Calculated properties

## Ge(110), with one H on each top Ge atom, etch step (*Ge)(*GeH)Ge(OH)2 + HF(g) → (*GeH)GeF(OH)2 + *GeH (HF breaking the Ge-Ge back bond; once the site has reacted with 1 H2O), 1.36 nm² cell
HSE06-D3(BJ)//r²SCAN+rVV10 results
remark: its k-points omit Γ, so the gap may be too wide
calculated gap of the thin slab with its surface states (before the step): 2.39 eV
highest occupied level of the slab (before the step, relative to vacuum): -5.19 eV
lowest unoccupied level of the slab (before the step, relative to vacuum): -2.81 eV
calculated gap of the thin slab with its surface states (with the products adsorbed): 2.46 eV

## Cl-decorated Σ19 (331)[1-10] symmetric tilt GB in face-centred cubic Cu, taking the place of copper atoms, 3.59 solute atoms per square nanometre
PBEsol + Landauer transport results
remark: the same calculation in r2SCAN missed its lab check on pure metals' clean boundaries; the solute changed the boundary's structure; may not be converged
specific resistance added to the clean boundary's: 0.286 fΩ m²
specific resistance: 0.538 fΩ m²
mean electron reflection probability: 38.4 %
Landauer conductance per area: 0.7134 ×10¹⁵ S/m²